{"formula": "SiOCH, modeled as methylated amorphous SiO2 with 2.8 Si-CH3 and 1.4 OH per nm²", "case": "reaction C-H* + RuO4 → C-(RuO4·H)* at a full inhibitor layer of pivalic acid (bound by tBuCOOH + OH* → C5H9O2* + H2O; 0.7 per nm²), surface cell area 1.45 nm²", "xc": "ωB97M-V//r2SCAN+rVV10", "remark": "not checked against measurements; one patch of a glass that a learned potential made; the slab may have a lower form", "transition-state energy (relative to the separated reactants) [eV]": 0.92, "activation barrier (from the adsorbed state) [eV]": 1.52, "shift of the transition-state energy by the inhibitor (inhibited less uninhibited surface, each at its best site) [eV]": 0.13, "reaction energy (from the separated reactants to the adsorbed products) [eV]": -2.05}
{"formula": "a-Si3N4 with an areal density of 4.3 per nm² for NH2 and 4.3 per nm² for NH", "case": "reaction N-H* + Ru(EtCp)2 → N-Ru(EtCp)* + EtCpH (Ru(EtCp)2 = bis(ethylcyclopentadienyl)ruthenium) at a full inhibitor layer of acetic acid (bound by AcOH + NH2* → C2H3O2* + NH3; 4.3 per nm²), surface cell area 1.16 nm²", "xc": "optB88-vdW//r2SCAN+rVV10", "remark": "not checked against measurements; a spectator ligand has slipped on or left its metal; its edge-sharing tetrahedra may be unusually reactive; one patch of a glass that a learned potential made; the slab has a lower form", "transition-state energy (relative to the separated reactants) [eV]": 1.84, "activation barrier (from the adsorbed state) [eV]": 2.89, "shift of the transition-state energy by the inhibitor (inhibited less uninhibited surface, each at its best site) [eV]": 0.55}
{"formula": "bare ruthenium(0001)", "case": "reaction Hf(MeCp)2Me(OMe) → C14H19HfO* + H* (by C-H scission; Hf(MeCp)2Me(OMe) = methoxo(methyl)bis(methylcyclopentadienyl)hafnium) at a full inhibitor layer of butanethiol (bound by BuSH → C4H9S* + ½ H2; 5.7 per nm²), less one molecule per cell,, surface cell area 1.57 nm²", "xc": "r2SCAN+rVV10", "remark": "not checked against measurements; an unconfirmed saddle", "transition-state energy (relative to the separated reactants) [eV]": 1.21, "activation barrier (from the adsorbed state) [eV]": 1.99, "shift of the transition-state energy by the inhibitor (inhibited less uninhibited surface, each at its best site) [eV]": 3.54}
{"formula": "amorphous MoO3 with an OH density of 4.1 nm⁻², as a model of native Mo oxide", "case": "reaction O-H* + HfCl4 → O-HfCl3* + HCl at a full inhibitor layer of acetic acid (bound by AcOH + OH* → C2H3O2* + H2O; 4.1 per nm²), less one molecule per cell,, surface cell area 1.46 nm²", "xc": "HSE06-D3(BJ)//r2SCAN+rVV10", "remark": "not checked against measurements; a structure isn't fully relaxed; from a constrained structure, not a true saddle; one patch of a glass that a learned potential made; the reference layer relaxed to a lower form; the true top may be higher", "transition-state energy (relative to the separated reactants) [eV]": -0.82, "activation barrier (from the adsorbed state) [eV]": 0.37, "shift of the transition-state energy by the inhibitor (inhibited less uninhibited surface, each at its best site) [eV]": -0.31}
{"formula": "clean (100)-oriented TiN surface", "case": "reaction [C5H9O2]* + Ru(EtCp)2 → EtCp* + [C5H9O2]Ru(EtCp)* (Ru(EtCp)2 = bis(ethylcyclopentadienyl)ruthenium) at a full inhibitor layer of pivalic acid (bound by tBuCOOH → C5H9O2* + ½ H2; 3.9 per nm²), surface cell area 1.78 nm²", "xc": "r2SCAN+rVV10", "remark": "not checked against measurements; from a constrained structure, not a true saddle; the reference layer relaxed to a lower form", "transition-state energy (relative to the separated reactants) [eV]": 9.70}
{"formula": "amorphous Al2O3 with 7.2 OH per nm²", "case": "reaction [C2H5S]* + MoO2Cl2 → Cl* + [C2H5S]MoO2Cl at a full inhibitor layer of ethanethiol (bound by EtSH + OH* → C2H5S* + H2O; 4.5 per nm²), less one molecule per cell,, 1.11 nm² cell", "xc": "r2SCAN+rVV10", "remark": "not checked against measurements; one patch of a glass that a learned potential made; the slab has a lower form", "transition-state energy (relative to the separated reactants) [eV]": -0.59, "activation barrier (from the adsorbed state) [eV]": 0.59, "reaction energy (from the separated reactants to the adsorbed products) [eV]": -1.20, "reaction energy (from the separated reactants to the separated products) [eV]": -0.35}
{"formula": "amorphous HfO2 with 6.7 OH/nm²", "case": "reaction O-H* + Hf(NMe2)4 → O-Hf(NMe2)3* + HNMe2 (Hf(NMe2)4 = tetrakis(dimethylamido)hafnium) at a full inhibitor layer of aniline (bound by aniline + OH* → C6H6N* + H2O; 4.2 per nm²), less one molecule per cell,, surface cell area 1.19 nm²", "xc": "optB88-vdW//r2SCAN+rVV10", "remark": "not checked against measurements; a surface atom is drawn up, over an unknown barrier; an unconfirmed saddle; one patch of a glass that a learned potential made", "transition-state energy (relative to the separated reactants) [eV]": -0.07, "activation barrier (from the adsorbed state) [eV]": 1.09, "shift of the transition-state energy by the inhibitor (inhibited less uninhibited surface, each at its best site) [eV]": 1.94}
{"formula": "bare Cu(111)", "case": "reaction HfCp(NMe2)3 → C11H22HfN3* + H* (by C-H scission; HfCp(NMe2)3 = (cyclopentadienyl)tris(dimethylamido)hafnium) at a full inhibitor layer of 1-hexyne (bound by BuCCH → C6H9* + ½ H2; 6.1 per nm²), less one molecule per cell,, 1.48 nm² cell", "xc": "optB88-vdW//r2SCAN+rVV10", "remark": "not checked against measurements; a surface atom is drawn up, over an unknown barrier; from a constrained structure, not a true saddle", "transition-state energy (relative to the separated reactants) [eV]": 2.30, "activation barrier (from the adsorbed state) [eV]": 3.25, "shift of the transition-state energy by the inhibitor (inhibited less uninhibited surface, each at its best site) [eV]": 2.84}
{"formula": "bare tungsten(110)", "case": "reaction [C5H4N]* + HfCp(NMe2)3 → NMe2* + [C5H4N]Hf(C5H5)(NMe2)2* (HfCp(NMe2)3 = (cyclopentadienyl)tris(dimethylamido)hafnium) at a full inhibitor layer of pyridine (bound by pyridine → C5H4N* + ½ H2; 4.7 per nm²), surface cell area 1.48 nm²", "xc": "optB88-vdW//r2SCAN+rVV10", "remark": "not checked against measurements; from a constrained structure, not a true saddle", "transition-state energy (relative to the separated reactants) [eV]": 5.59, "activation barrier (from the adsorbed state) [eV]": 6.47}
{"formula": "bare molybdenum(110)", "case": "reaction [C4H9O3P]H* + MoO2Cl2 → [C4H9O3P]MoO2Cl* + HCl at a full inhibitor layer of butylphosphonic acid (bound by BuPO3H2 → PC4H10O3* + ½ H2; 5.9 per nm²), less one molecule per cell,, surface cell area 1.54 nm²", "xc": "rev-vdW-DF2//r2SCAN+rVV10", "remark": "not checked against measurements; from a constrained structure, not a true saddle; the reference layer relaxed to a lower form", "transition-state energy (relative to the separated reactants) [eV]": 1.45}